BSE on r²SCAN gives Li2(BH4)Cl (I4_1/a) a Li K-edge linear dichroism of 5.1 Mb and a BSE core-exciton binding energy of the first Li K-edge peak of 1.9 eV.